Computed values

cobalt silicide (Co2Si) (space group No. 225), -2% (001) biaxial strain; PBEsol+DMFT; largest lasting magnetic moment of any d shell in the paramagnetic regime 0.262 μ_B; largest instantaneous d-electron local moment 1.381 μ_B; QP mass enhancement 1.538
InGaAlN3 (space group Cm); LDA (remark: doubtful); direction-averaged hole mass mh (harmonic mean) 0.450 m₀
WOCl4 (space group No. 79), -0.5% (001) biaxial strain; HSE06; calculated band-gap energy 2.6 eV
Hf2ZrS4Se2 (space group Cm); HSE06+D3(BJ); V/N 22 A^3/atom
ordered Hf0.25Zr0.75AuAl (space group No. 44); r2SCAN+D3(BJ); V/N 18 A^3/atom
Mg-Hf-Ir-Zn compound MgHfIrZn (space group No. 216), cell parameters taken from MgTiIrZn; PBEsol; electron-phonon coupling constant λ 0.484; electron mean free path at 300 K 4.255 nm
VMoIrRh (space group Pmmm); r2SCAN; length of lattice vector a 3.790 angstrom; cell length b 3.851 angstrom; c lattice constant 3.860 angstrom; mass per unit volume 13.03 g cm⁻³; mean NN distance 2.702 angstrom
ordered In0.5Al0.5GaS3 (space group No. 8); HSE06; mass per unit volume 3.864 g cm⁻³; mean NN distance 2.318 angstrom; length of lattice vector a 15.87 angstrom; cell length b 3.698 angstrom; c lattice constant 7.096 angstrom; conventional unit cell angle β 102.2 degrees
Hf-Mo compound HfMo5 (space group No. 123); r2SCAN; electron-phonon resistivity at 300 K 6 μΩ-cm
yttrium scandium nitride (YScN2) (space group No. 59); rev-vdW-DF2 (remark: doubtful: the gap is so narrow that the bands may be crossed or inverted); calculated band-gap energy 0.1 eV
Mn-Fe-Al compound MnFe2Al3 (space group No. 65); r2SCAN; length of lattice vector a 3.776 angstrom; cell length b 11.42 angstrom; c lattice constant 3.655 angstrom; mass per unit volume 5.216 g cm⁻³; mean NN distance 2.620 angstrom
HfTaCoNi (space group Amm2); SevenNet-0 (machine-learned potential); B0 193 GPa
PNO (space group No. 81); r2SCAN (remark: without LO-TO splitting); maximum zone-center phonon frequency (no LO-TO splitting) 1299 1/cm
ordered Ge0.8Sn0.2S0.2Se0.8 (space group No. 160), +0.75% strain applied along the [1-100] axis; PBEsol; elastic strain energy 0.292 meV/atom; longitudinal stress in uniaxial tension (+) or compression (−) 0.553 GPa
erbium manganese silicide (ErMn2Si2) (space group No. 139); PBEsol; V/N 15 A^3/atom
Ca2In2S5 (space group P-3m1), +0.8% biaxial strain in the (0001) plane; PET-MAD-S 1.6+D3(BJ) (machine-learned potential); elastic strain energy 0.985 meV/atom; ⟨σ∥⟩ (tension positive) 0.784 GPa
BaLaAgS2Se (space group Cmcm); HSE06; mass per unit volume 5.233 g cm⁻³; mean NN distance 2.732 angstrom; length of lattice vector a 4.269 angstrom; cell length b 14.09 angstrom; c lattice constant 11.12 angstrom; average of the 4 shortest interatomic distances from the Ag site 2.594 angstrom
ordered Rb2Te0.5Se0.5 (space group No. 123); r2SCAN; V/N 48 A^3/atom
molybdenum iron aluminum nitride (MoFe2AlN) (space group No. 123); PBEsol; near-Fermi-level density of states (DOS, window half-width ≈ 0.2 eV) 0.597 states/eV per atom; spin polarisation of the electronic states near the Fermi level -39.26 %; G_VRH 120.3 GPa; polycrystalline Young's modulus (Hill) 304.9 GPa; elastic tensor component C11 389.9 GPa; elastic tensor component C12 123.6 GPa
Co-Ir-Ni-Cu compound CoIrNi4Cu2 (space group No. 139); LDA; magnetic moment 0.4 μB/atom
zirconium niobium titanium germanide (ZrNb3Ti4Ge4) (space group No. 38); r2SCAN; near-Fermi-level density of states (DOS, window half-width ≈ 0.4 eV) 0.640 states/eV per atom; maximum zone-centre phonon frequency ω_max of the modelled cell 366.0 1/cm; enthalpy of mixing ΔH_mix from the I4/mmm end members NbTiGe and ZrTiGe -2.414 meV/atom
magnesium cadmium beryllium selenide (MgCd2BeSe4) (space group No. 6); PBEsol; B0 54 GPa
HgAg2GeTeSSe2 (space group No. 1); MACE-MPA-0 (machine-learned potential); V/N 28 A^3/atom
lanthanum palladium indium silicide (LaPdIn2Si) (space group No. 44); PBEsol; V/N 22 A^3/atom
LaYSeS (space group R3m); PET-MAD-S 1.6 (machine-learned potential); elastic tensor component C44 56.98 GPa; Voigt-Reuss-Hill Poisson ratio ν_VRH 0.309; polycrystalline P-wave velocity 4.766 km s⁻¹; transverse elastic wave velocity in the polycrystal 2.506 km s⁻¹; Debye temperature from elastic constants 286.0 K
Zn4Mg2S2TeSe3 (space group No. 5); HSE06; calculated band-gap energy 2.5 eV
Au2SnInSb (space group P3m1); PBEsol (remark: without LO-TO splitting); maximum zone-center phonon frequency (no LO-TO splitting) 141 1/cm
PdNiAgSn (space group I-4m2); PBEsol (remark: without LO-TO splitting); maximum zone-center phonon frequency (no LO-TO splitting) 193 1/cm
Au4AgSn3 (space group Pmm2), +2% uniaxial strain along [001], other dimensions held; PBEsol; near-Fermi-level density of states (DOS, window half-width ≈ 0.2 eV) 0.392 states/eV per atom
lithium platinum hydride (Li2PtH6) (space group No. 225), +3.6% (001) biaxial strain; LDA; V/N 8 A^3/atom
Mg-Ti-Au compound MgTi2Au3 (space group No. 123); r2SCAN+rVV10 (remark: doubtful); magnetic moment 0.4 μB/atom
YPd2Sn (space group Fm-3m), at 2.5 GPa; r2SCAN; softest optical mode frequency at q = 0 (negative if unstable) 67.38 1/cm; electron mean free path at 300 K 2.438 nm